Calculated properties

Nb4CrN5 (space group I4/m) by r²SCAN → N(E) within ~0.2 eV of EF 0.369 states/eV per atom, spin polarization near the Fermi level 20.85 %, max. atomic spin moment ms 2.544 μB